Formula	Symmetry	Case	Method	Surface energy γ [J/m^2]
praseodymium nickel phosphide (Pr2Ni7P4)	Pmn21, No. 31	(001) facet, non-spin-polarized	r²SCAN	1.42
calcium lutetium oxide (CaLu2O4)	Cmcm, No. 63	(110) facet	r²SCAN	1.42
lutetium bismuth magnesium oxide (LuBi16Mg7O48)	Fmmm, No. 69	(010) facet	r²SCAN	1.00
stannite CuZn2InSe4(110) surface	-	-	r²SCAN	0.42
itsiite (Ba2CaSi4B2O14)	-	(103) facet	r²SCAN	1.25
strontium lanthanum silver sulfide (SrLaAgS3)	Pnma, No. 62	(100) facet	r²SCAN	0.72
intermetallic Tc3Fe9Co(021) surface	P1, No. 1	-	r²SCAN	2.72
intermetallic KMg2Au3(111) surface	Cmcm, No. 63	-	r²SCAN	0.59